- reaction Cu(cod)* → Cu(cyclo[CCH2CH2CHCHCH2CH2CH])* + H* on Al/Cu-terminated θ-CuAl2(101), cod: 1,5-cyclooctadiene: rev-vdW-DF2 (remark: this method missed its lab check) barrier height from the adsorbed reactant to the transition state 1.12 eV
- NH₂* dissociation into NH* and H* on the Si-terminated (112) surface of tetragonal WSi₂ with 7.2 preadsorbed N atoms per nm², lateral cell area: 1.24 nm²: RPBE//rev-vdW-DF2 (remark: the surface itself rearranges) barrier height from the adsorbed reactant to the transition state 1.82 eV, reverse activation energy relative to the separately adsorbed products 1.64 eV, difference in gas-referenced transition-state energy between the covered and clean surfaces (covered − clean) -0.16 eV